Computed values

ZnInGaO₄ (R3m), As_Ga center, ordered model, neutral, 1e20 defects/cm³; r2SCAN + T-matrix and Boltzmann transport (remark: this method missed its lab check; the real, disordered material conducts heat much less well; rough, as an atom is too loosely held to be harmonic); mean phonon-defect scattering rate from the force-constant change alone (0.5 THz) 0.088 ns⁻¹; mean phonon-defect scattering rate from the force-constant change alone (1 THz) 2.2 ns⁻¹; mean phonon-defect scattering rate from the force-constant change alone (1.5 THz) 38 ns⁻¹